Computed values

LDA gives Ge in Si(001) under −2% strain exposed to Br at Δμ_Br = −0.35 eV an excess surface free energy per unit area of 0.594 J m-2, a potential at the clearing threshold of -1.08 eV, a distance to the nearest phase boundary of 0.73 eV and an E_segr of -0.0410 eV.